First-principles data

According to HSE06, a vacancy of O in HfO2 (space group Pca21) (on the O site with 4 Hf neighbours at a mean 2.18 Å, net spin 1 μB at charge -1 and 0 μB at charge -2) (remark: such values missed their lab check) has a reorganisation energy λ for q = -1, starting at the q = -2 equilibrium geometry of 0.80 eV, a HR factor, q = -1, starting at the q = -2 geometry of 24, an accepting-mode phonon energy ħΩ for charge state -1, along the -1/-2 configuration coordinate of 25 meV, a reorganisation energy λ for q = -2, starting at the q = -1 equilibrium geometry of 0.72 eV, a HR factor, q = -2, starting at the q = -1 geometry of 21 and an accepting-mode phonon energy ħΩ for charge state -2, along the -1/-2 configuration coordinate of 25 meV. According to DD-r2SCAN, Sb incorporated on the Si sublattice (SbSi) in β-Si3N4 (total spin moment of 0 μB in the -1 charge state and 1 μB in the -2 charge state) (remark: it has rearranged away from the named sites; such values missed their lab check) has a reorganisation energy λ for q = -1, starting at the q = -2 equilibrium geometry of 1.12 eV, a HR factor, q = -1, starting at the q = -2 geometry of 25, an accepting-mode phonon energy ħΩ for charge state -1, along the -1/-2 configuration coordinate of 39 meV, a reorganisation energy λ for q = -2, starting at the q = -1 equilibrium geometry of 1.05 eV, a HR factor, q = -2, starting at the q = -1 geometry of 27 and an accepting-mode phonon energy ħΩ for charge state -2, along the -1/-2 configuration coordinate of 33 meV. According to HISS, As incorporated on the O sublattice (AsO) in α-quartz SiO2 (space group P3221) (spin-polarized, total moment 1 μB at charge state +2 and 0 μB at charge state +1, not the lowest-energy structure but a metastable one at charge state +2) (remark: the spin is unsure; a lower state was found; such values missed their lab check) has a reorganisation energy λ for q = +2, starting at the q = +1 equilibrium geometry of 1.60 eV and a reorganisation energy λ for q = +1, starting at the q = +2 equilibrium geometry of 1.78 eV. At the HISS level, an interstitial N atom (N_i) in Si (spin-polarized, total moment 1 μB at charge state 0 and 0 μB at charge state -1, not the lowest-energy structure but a metastable one at charge state 0) (remark: such values missed their lab check) shows a reorganisation energy λ for q = 0, starting at the q = -1 equilibrium geometry of 0.17 eV, a HR factor, q = 0, starting at the q = -1 geometry of 6.4, an accepting-mode phonon energy ħΩ for charge state 0, along the 0/-1 configuration coordinate of 26 meV, a reorganisation energy λ for q = -1, starting at the q = 0 equilibrium geometry of 0.17 eV, a HR factor, q = -1, starting at the q = 0 geometry of 8.0 and an accepting-mode phonon energy ħΩ for charge state -1, along the 0/-1 configuration coordinate of 21 meV. According to HSE06, the N vacancy (VN) in GaN (total spin moment of 0 μB in the +3 charge state and 1 μB in the +2 charge state) (remark: one charge is never the lowest (negative U); such values missed their lab check) has a reorganisation energy λ for q = +3, starting at the q = +2 equilibrium geometry of 0.84 eV, a HR factor, q = +3, starting at the q = +2 geometry of 37, an accepting-mode phonon energy ħΩ for charge state +3, along the +3/+2 configuration coordinate of 20 meV, a reorganisation energy λ for q = +2, starting at the q = +3 equilibrium geometry of 0.95 eV, a HR factor, q = +2, starting at the q = +3 geometry of 38 and an accepting-mode phonon energy ħΩ for charge state +2, along the +3/+2 configuration coordinate of 22 meV. According to HSE06, Ga incorporated on the Al sublattice (GaAl) in corundum (Al2O3) (total spin moment of 0 μB in the 0 charge state and 1 μB in the -1 charge state) (remark: one charge is never the lowest (negative U); such values missed their lab check) has a reorganisation energy λ for q = 0, starting at the q = -1 equilibrium geometry of 2.02 eV, a HR factor, q = 0, starting at the q = -1 geometry of 35, an accepting-mode phonon energy ħΩ for charge state 0, along the 0/-1 configuration coordinate of 52 meV, an accepting-mode phonon energy ħΩ for charge state -1, along the 0/-1 configuration coordinate of 45 meV and an emission linewidth at 0 K for hole capture by the -1 charge state of 0.81 eV. According to HSE06, an interstitial Fe atom (Fe_i) in 4H-SiC (space group P63mc) (spin-polarized, total moment 3 μB at charge state +1 and 2 μB at charge state 0, not the lowest-energy structure but a metastable one at charge state 0) (remark: such values missed their lab check) has a reorganisation energy λ for q = +1, starting at the q = 0 equilibrium geometry of 0.43 eV, a HR factor, q = +1, starting at the q = 0 geometry of 8.0, an accepting-mode phonon energy ħΩ for charge state +1, along the +1/0 configuration coordinate of 47 meV, a reorganisation energy λ for q = 0, starting at the q = +1 equilibrium geometry of 0.35 eV, a HR factor, q = 0, starting at the q = +1 geometry of 6.8 and an accepting-mode phonon energy ħΩ for charge state 0, along the +1/0 configuration coordinate of 43 meV. According to HSE06, Ag incorporated on the Ga sublattice (AgGa) in InGaZnO4 (space group P2/m) (cation-ordered structure, total magnetic moment 1 μB for q = -1 and 0 μB for q = -2) (remark: such values missed their lab check) has a reorganisation energy λ for q = -1, starting at the q = -2 equilibrium geometry of 1.23 eV, a HR factor, q = -1, starting at the q = -2 geometry of 35, an accepting-mode phonon energy ħΩ for charge state -1, along the -1/-2 configuration coordinate of 31 meV, a reorganisation energy λ for q = -2, starting at the q = -1 equilibrium geometry of 1.15 eV, a HR factor, q = -2, starting at the q = -1 geometry of 43 and an accepting-mode phonon energy ħΩ for charge state -2, along the -1/-2 configuration coordinate of 23 meV. At the HISS level, Ge incorporated on the N sublattice (GeN) in AlN (total spin moment of 2 μB in the +1 charge state and 1 μB in the 0 charge state) (remark: such values missed their lab check) shows a reorganisation energy λ for q = +1, starting at the q = 0 equilibrium geometry of 0.81 eV, a HR factor, q = +1, starting at the q = 0 geometry of 16, an accepting-mode phonon energy ħΩ for charge state +1, along the +1/0 configuration coordinate of 43 meV, a reorganisation energy λ for q = 0, starting at the q = +1 equilibrium geometry of 0.87 eV, a HR factor, q = 0, starting at the q = +1 geometry of 15 and an accepting-mode phonon energy ħΩ for charge state 0, along the +1/0 configuration coordinate of 49 meV. At the HSE06 level, P incorporated on the Si sublattice (PSi) in zircon-type HfSiO4 (total spin moment of 1 μB in the -2 charge state and 0 μB in the -3 charge state) (remark: one charge is never the lowest (negative U); it has rearranged away from the named sites; such values missed their lab check) shows a reorganisation energy λ for q = -2, starting at the q = -3 equilibrium geometry of 2.15 eV and a reorganisation energy λ for q = -3, starting at the q = -2 equilibrium geometry of 2.02 eV. According to HSE06, a vacancy of P in zinc-blende InP (space group F-43m) (net spin 1 μB at charge 0 and 0 μB at charge -1) (remark: one charge is never the lowest (negative U); such values missed their lab check) has a reorganisation energy λ for q = 0, starting at the q = -1 equilibrium geometry of 0.37 eV, a HR factor, q = 0, starting at the q = -1 geometry of 40, an accepting-mode phonon energy ħΩ for charge state 0, along the 0/-1 configuration coordinate of 9 meV, a reorganisation energy λ for q = -1, starting at the q = 0 equilibrium geometry of 0.45 eV, a HR factor, q = -1, starting at the q = 0 geometry of 36 and an accepting-mode phonon energy ħΩ for charge state -1, along the 0/-1 configuration coordinate of 12 meV. At the r²SCAN level, a vacancy of Zr in monoclinic ZrO2 (space group P21/c) (net spin 1 μB at charge -1 and 0 μB at charge -2, in a metastable form at charge -1) (remark: one charge is never the lowest (negative U); from an extrapolated curve; such values missed their lab check) shows a reorganisation energy λ for q = -1, starting at the q = -2 equilibrium geometry of 1.18 eV and a HR factor, q = -1, starting at the q = -2 geometry of 40. According to r²SCAN, Cr on In's site in bixbyite In2O3 (space group Ia-3) (on the In site with 6 O neighbours at a mean 2.19 Å, net spin 1 μB at charge +2 and 2 μB at charge +1) (remark: from an extrapolated curve; such values missed their lab check) has a reorganisation energy λ for q = +2, starting at the q = +1 equilibrium geometry of 0.83 eV and a HR factor, q = +2, starting at the q = +1 geometry of 21.